DFT results

Within r2SCAN+rVV10, the Mo(110)/wz-Al₀.₆₇Sc₀.₃₃N(0001)/Mo(110) heterostructure under short-circuit conditions (8 cation planes thick, ordered alloy with zigzag chains of the rarer cation, bcc Mo strained to fit the film, abrupt single-domain model, with W in place of the metal of the electrode's first plane at its top interface, polarized away from the top interface, at the interface that the polarization points away from) (remark: not checked against measurements) is found to have a surface density of contacts between the film's N and the electrode's W of 18.1 per nm², a minimum N(film)–W(electrode) interatomic distance d_min of 2.05 angstrom, an average N(film)–W(electrode) contact distance of 2.32 angstrom, a surface density of contacts between the film's Al and the electrode's W of 18.1 per nm², a minimum Al(film)–W(electrode) interatomic distance d_min of 2.68 angstrom and an average Al(film)–W(electrode) contact distance of 3.05 angstrom.